Calculated properties

Calculations on an O atom (bonded to 2 Ga and 1 Zn at 1.83 to 1.99 Å) (the higher in coupling of 2 such) in low-density non-crystalline InGaZnO₄ (mass density 4.75 g/cm³) (quenched sample no. 4, free of defects) with LAK on r²SCAN geometries (remark: such values missed their lab check; a learned potential made the glass) yield an oxygen-17 quadrupolar coupling C_Q of 4.69 MHz.